Calculated properties

| Compound | Case | Method | Remark | Result |
|---|---|---|---|---|
| α-Al2O3(0001) hydroxylated to 15.3 bridging OH/nm² | reaction O-H* + (O)2Zr(C5H5)(NMe2)* → (O)3Zr(C5H5)* + HNMe2 (later ligand exchange; following O-H* + ZrCp(NMe2)3 → O-Zr(C5H5)(NMe2)2* + HNMe2 and then O-H* + O-Zr(C5H5)(NMe2)2* → (O)2Zr(C5H5)(NMe2)* + HNMe2; the grafted Zr is bonded to three O of the surface), 1.37 nm² cell | r²SCAN+rVV10 | the proton has already passed before the step; the saddle may be that of another motion; the starting fragment isn't quite the equation's; charges from the smooth valence density | net Bader charge of the reacting Zr at the TS 2.44 e; net Bader charge of the reacting N at the TS -1.16 e |
| 6-layer stack of BN in Ab Bc Ca Ab Bc Ab stacking | sites lettered from the bottom, anions in capitals | rev-vdW-DF2 | not checked against measurements | average electrostatic potential at the atoms of layer 2 relative to those of layer 1 (layers numbered from the bottom) 163.0 mV; average electrostatic potential at the atoms of layer 3 relative to those of layer 2 (layers numbered from the bottom) 143.3 mV; average electrostatic potential at the atoms of layer 4 relative to those of layer 3 (layers numbered from the bottom) 141.9 mV; average electrostatic potential at the atoms of layer 5 relative to those of layer 4 (layers numbered from the bottom) 134.0 mV; average electrostatic potential at the atoms of layer 6 relative to those of layer 5 (layers numbered from the bottom) -157.1 mV |
| InGaZnO4 (amorphous, quench rate = 3 K/ps) | Ga atom (with a share of the trapped electrons; neighbours O at 1.87, 1.90 and 1.91 Å; nearest metal Ga at 2.54 Å; 1.59 Å from the defect) at an O vacancy with one H 2.2 Å away (charge -1; as H on metal; the missing O was bonded to 2 Ga and 1 Zn; the metals nearest to the vacant site are Ga at 1.6 Å, Ga at 1.6 Å, Zn at 2.1 Å, Ga at 3.2 Å and Zn at 3.4 Å) | DFT (r2SCAN) | a learned potential made the glass; metals trap two of the electrons, and in HSE06 such forms are almost never as stable as charge +1 | number of s electrons gained within the atom's sphere on introducing the defect 0.07 |
| bare GaN(10-10) surface | ordered monolayer of the carboxylic acid C12H25NO2 (R-COOH → RCOO* + H*, R = 11-aminoundecyl, H* on a surface anion), 2.43 molecules per nm², 2 per cell | rev-vdW-DF2 | this kind of calculation missed its lab check; such tilts were far too large | average tail tilt angle from the surface normal 65.5 deg |